Hf2Cu2Ga3 in I4/mmm, (110) surface
functional: r2SCAN
remark: on (110), next to Hf
DFT-r2SCAN energy of side-by-side H2O dissociation products: -2.26 eV

UCoGe in Pnma, (101) surface
functional: r2SCAN
remark: on (101), next to Co and U
DFT-r2SCAN energy of side-by-side H2O dissociation products: -2.56 eV

Ti5VC4(100) slab in C2/m
functional: r2SCAN
remark: on (100), O next to Ti, H to C
DFT-r2SCAN energy of side-by-side H2O dissociation products: -1.95 eV

YZrN2(10-14) slab in R-3m
functional: r2SCAN
remark: on (10−14), O next to Zr, H to N
DFT-r2SCAN energy of side-by-side H2O dissociation products: -1.14 eV